{"formula": "pristine surface of amorphous Al₂O₃", "case": "surface Al atom (bonded to 5 O; 2.4 Å below the adsorbate-free surface's top heavy atom) beside reacted AlMe3 (split into C2H6Al (on Al and O) and CH3 (on Al)), coverage 0.90 per nm²", "xc": "PBEsol ΔSCF on r²SCAN+rVV10 geometries", "remark": "its lab check passed, but had no case like this; one small patch, and a learned potential made the glass; other products may be lower", "core-level Al 2p3/2 binding-energy shift (relative to the substrate's own line) [eV]": 0.00}
{"formula": "SiCl* → Cl* + Si* on Ni(111)", "xc": "rev-vdW-DF2", "remark": "this method missed its lab check", "activation barrier from the adsorbed reactant [eV]": 0.65}
{"formula": "C interstitial near the SiO₂/4H-SiC(112̄0) interface", "case": "0.9 Å into the 4H-SiC from interface 1, bonded to 1 C + 2 Si at charge +2, bonded to 1 C + 3 Si at charge -2", "xc": "HISS", "remark": "one site in one model; a lower state of another sort isn't counted; the defect moves or rebonds away from this site; the same calculation in HSE06 missed its lab check", "transition level above valence band of 4H-SiC (+1/0) [eV]": 0.98}
{"formula": "amorphous indium gallium zinc oxide with an atomic ratio of In:Ga:Zn = 3:2:1", "case": "Zn atom (bonded to 4 O at 1.89 to 2.05 Å) (the lower in coupling of 2 such), defect-free, quenched sample 2", "xc": "LAK on r²SCAN geometries", "remark": "such values missed their lab check; a learned potential made the glass", "quadrupole coupling C_Q of ⁶⁷Zn [MHz]": -27.3}
{"formula": "tantalum monoarsenide", "sg": "I4₁md, no. 109", "case": "freestanding 1.12 nm thick membrane with (112) surface orientation, made, 10 atomic layers, unlike faces with the top one Ta-terminated, 300 K, current along [1-10], by projection on atomic spheres", "xc": "r2SCAN", "remark": "magnetic here, unlike the bulk, perhaps spuriously; functionals differ widely on its moments; very sensitive to the Fermi level", "share of the ballistic conductance (layer 7 from the top, Ta) [%]": 12.3, "share of the ballistic conductance (layer 8 from the top, As) [%]": 2.1, "share of the ballistic conductance (layer 9 from the top, Ta) [%]": 23.4, "share of the ballistic conductance (layer 10 from the top, As) [%]": 2.0}
{"formula": "F₂ on hydroxylated monoclinic HfO₂(1̄11) with 2.3 terminal and 2.3 bridging OH per nm²", "case": "coverage 0.76 per nm², intact", "xc": "r²SCAN+rVV10", "remark": "not checked against measurements; at best metastable, as a reacted form is lower in r2SCAN+rVV10", "adsorption energy (negative if bound) [eV]": -0.25}
{"formula": "Li₂RhAl", "sg": "F4̄3m, no. 216", "xc": "HSE06", "remark": "not checked against measurements", "ballistic conductance per area (across the (001) plane) [×10¹⁵ S/m²]": 0.818, "ballistic conductance per area (across the (110) plane) [×10¹⁵ S/m²]": 0.769, "ballistic conductance per area (across the (111) plane) [×10¹⁵ S/m²]": 0.778, "ballistic conductance per area (mean over all planes) [×10¹⁵ S/m²]": 0.791}
{"formula": "dissociation of adsorbed MoO₂Cl₂ into MoO₂Cl* and Cl* on Si-terminated Mo₅Si₃(110)", "xc": "rev-vdW-DF2", "remark": "this method puts whole depositions too far uphill", "reaction energy (each species adsorbed separately) [eV]": -0.79}
{"formula": "molybdenum", "sg": "Im3̄m, no. 229", "case": "Si substituting for Mo at the unstable stacking fault for 1/2[111̄] slip on (112)", "xc": "r2SCAN", "Bader charge of Si (on the site nearest the fault plane) [e]": -0.60, "distance from Si to its nearest atom (on the site nearest the fault plane) [Å]": 2.599, "Bader charge of Si (far from the fault) [e]": -0.57, "distance from Si to its nearest atom (far from the fault) [Å]": 2.729, "relaxation volume (far from the fault) [Å³]": -3.4}
{"formula": "amorphous indium gallium zinc oxide with an atomic ratio of In:Ga:Zn = 5:1:6", "case": "O atom (bonded to 3 In and 1 Ga; to 2 In and 1 Ga without the defect; 3.79 Å from the defect) at interstitial H (charge -1; as a hydroxyl; nearest metals In at 2.2 Å, Zn at 2.4 Å, Zn at 2.5 Å, In at 2.5 Å and In at 2.9 Å)", "xc": "LAK on r²SCAN geometries", "remark": "such values missed their lab check; a learned potential made the glass; metals trap two of the electrons, and in HSE06 such forms are almost never as stable as charge +1; includes a lasting rearrangement of the glass", "quadrupole coupling C_Q of ¹⁷O [MHz]": -3.30}
{"formula": "Al₃Y", "sg": "P6₃/mmc, no. 194", "case": "paired Al and Y vacancies", "xc": "PBEsol", "remark": "not checked against measurements", "binding energy (positive if they attract) (Al vacancy and Y vacancy) [eV]": 0.09}
{"formula": "tantalum(III) nitride", "sg": "P6̄m2, no. 187", "case": "C hopping between interstitial positions, at rest C takes a site of N and pushes that atom out, in the fastest direction, within the (001) plane, under 1 bar each of CH4 and H2, as if the solution stayed dilute and no compound formed", "xc": "PBEsol + harmonic transition-state theory on rescaled r²SCAN geometries and vibrations", "remark": "not checked against measurements; a lower path may have been missed", "log10 of the permeability in atoms/(m s) (100 °C)": -93.9, "log10 of the permeability in atoms/(m s) (400 °C)": -39.5, "log10 of the permeability in atoms/(m s) (800 °C)": -14.1}
{"formula": "H-terminated Si(001)-(2×1)", "case": "reaction GeCl2(g) + H* → GeHCl2* (insertion in a surface bond) at a surface Si atom, 2.36 nm² cell", "xc": "transition-state theory on r²SCAN+rVV10", "remark": "not checked against measurements", "log10 of the rate constant of crossing the barrier in s⁻¹ (from the adsorbed state, 800 °C)": 7.2, "log10 of the rate constant of crossing the barrier in s⁻¹ (from the adsorbed state, 1000 °C)": 8.0}
{"formula": "amorphous indium gallium zinc oxide with an atomic ratio of In:Ga:Zn = 10:1:1", "case": "In atom (bonded to 6 O; 3.59 Å from the defect) at interstitial H (charge -1; as H on metal; nearest metals In at 1.9 Å, In at 2.2 Å, In at 2.5 Å, In at 3.4 Å and In at 3.6 Å)", "xc": "HSE06 on r²SCAN geometries", "remark": "such values missed their lab check, which had only other elements; a learned potential made the glass; usually not the lowest form at this charge; includes a lasting rearrangement of the glass; the sign means little, as η is near 1", "quadrupole coupling C_Q of ¹¹⁵In [MHz]": -60}
{"formula": "amorphous oxide of In and Ga in the atomic ratio 3:1", "case": "In atom (bonded to 6 O at 2.04 to 2.42 Å), defect-free, quenched sample 3", "xc": "LAK on r²SCAN geometries", "remark": "such values missed their lab check, which had only other elements; a learned potential made the glass", "quadrupole coupling C_Q of ¹¹⁵In [MHz]": -278}
{"formula": "wet-etch step in which HCl in water breaks the Ga-As bond of the GaAs cluster model Ga(OH)₂(H₂O)-AsH₂", "case": "3 further explicit waters, etchant at 1 mol/L, its parts already together, direct path with no adduct", "xc": "PBE0-D3(BJ)/SMD//B3LYP-D4", "remark": "this method missed its lab check; the change with temperature is unreliable; a lower path may exist; the metal has fewer neighbors than in many solids, so may react far more easily than its film; the metal may hold too few waters; ωB97M-V's barriers on metals are below measured ones", "log10 of the Eyring rate per bond in s⁻¹ (80 °C, 1 mol/L of preassociated etchant)": 1.0}
{"formula": "(CH₃)₃CN adlayer on Al-terminated Al₃Ta(110)", "case": "1.86 nm² cell", "xc": "optB88-vdW//rev-vdW-DF2", "remark": "not checked against measurements; lies above a mixture of thinner and denser layers in rev-vdW-DF2", "mean formation energy per adsorbate (3.8 per nm², against CH4(g), NH3(g) and H2(g)) [eV]": 1.94}
{"formula": "CaBe2Ge2-type YIr₂Si₂", "case": "r2SCAN structure", "xc": "PBEsol + Boltzmann transport with a constant mean free path", "remark": "not checked against measurements", "transverse orbital magnetoresistance Δρ/ρ (averaged over three axes, with field times mean free path at 100 T nm) [%]": 1.5, "transverse orbital magnetoresistance Δρ/ρ (averaged over three axes, with field times mean free path at 1000 T nm) [%]": 43, "longitudinal orbital magnetoresistance Δρ/ρ (averaged over three axes, with field times mean free path at 100 T nm) [%]": 0.51, "longitudinal orbital magnetoresistance Δρ/ρ (averaged over three axes, with field times mean free path at 1000 T nm) [%]": 8.7}
{"formula": "polar o-Hf₀.₅Zr₀.₅O₂ with 3.12% of the cations replaced by Cd and 1.56% of the O sites left vacant as compensation", "case": "stress-free, one quasi-random Zr16Hf15CdO63 cell, uniform polarization reversal with the polar and spacer layers swapping roles", "xc": "r²SCAN+rVV10", "remark": "this method missed its lab check; another path to the same state is lower; real films switch at far lower fields", "intrinsic coercive field from the path's steepest slope (forward) [MV/cm]": 17.7, "intrinsic coercive field from the path's steepest slope (backward) [MV/cm]": 14.5}
{"formula": "adlayer of MoCp on Mo/N-terminated β-Mo2N(001)", "case": "1.08 nm² cell", "xc": "optB88-vdW//rev-vdW-DF2", "remark": "not checked against measurements; lies above a mixture of thinner and denser layers in rev-vdW-DF2", "mean formation energy per adsorbate (1.9 per nm², against Mo(s), CH4(g) and H2(g)) [eV]": 4.76}
{"formula": "amorphous InGaZnO4 of low density (5.24 g/cm³)", "case": "metal with a share of the trapped electrons at an O vacancy holding one H (charge -1; with two electrons trapped on metals)", "xc": "r²SCAN ΔSCF", "remark": "not checked against measurements; a learned potential made the glass; some sites may ionize in a larger cell; some sites include a lasting rearrangement of the glass; most sites are probably less stable than at charge +1", "scatter (1σ) of the core-level In 3d binding-energy shift (over 23 sites where that is In) [eV]": 0.39}
{"formula": "substitutional fluorine impurity (F_O) in amorphous In-Ga-Zn-O of composition In:Ga:Zn = 1:1:4", "case": "at an O site originally bonded to Ga at 1.84 Å, Zn at 1.99 Å, In at 2.18 Å, Zn at 2.25 Å", "xc": "HSE06", "remark": "a learned potential made the glass; not checked against measurements; one site in one model; in a larger cell the conduction band may take its electrons", "transition level below conduction band (+1/-1) [eV]": -0.34}
{"formula": "aqueous [WCl₆]⁻ ion", "case": "octahedral, doublet", "xc": "B3LYP-D4/C-PCM with no outer waters", "remark": "a structure keeps a stray imaginary mode", "highest harmonic wavenumber [cm-1]": 364}
{"formula": "reaction CrO₂Cl(NH₂)(g) → CrOCl(NH₂)(g) + O(g)", "xc": "B2GP-PLYP-D3(BJ)//ωB97X-D3(BJ)", "remark": "not checked against measurements; the double hybrid and the other functionals disagree; spin-contaminated", "bond dissociation energy at 0 K [eV]": 6.16}